DFT results

## SnSi7C2Ge6 (Cm)
DFT-PBEsol results
cell length a: 6.529 Å
unit cell dimension b: 3.777 Å
c: 24.89 Å

## beta-AgGaO2, S substitutional on O (S_O) (3-fold site), 1/16 substitution
hybrid DFT (HSE06) results
cell length a: 5.610 Å
unit cell dimension b: 7.237 Å
c: 5.605 Å
average distance from the dopant site to its 2 nearest neighbors: 2.257 Å
ΔV_atom/V_atom: 2.976 %

## Ti3RhZn2 (P4mm)
DFT (r2SCAN) results
cell length a: 3.142 Å
c: 9.244 Å

## Ti4AuSiN2 (P-6m2), In substitutional on Si (In_Si), 1/4 substitution
DFT (r2SCAN) results
cell length a: 3.019 Å
c: 13.27 Å
average distance from the dopant site to its 12 nearest neighbors: 2.895 Å
ΔV_atom/V_atom: 1.863 %